At the DFT (r2SCAN) level, Hf2Zr8Ti (C2/m) shows a ⟨q_Bader⟩(Hf) of 0.14 e, a ⟨q_Bader⟩(Zr) of -0.01 e and a ⟨q_Bader⟩(Ti) of -0.20 e.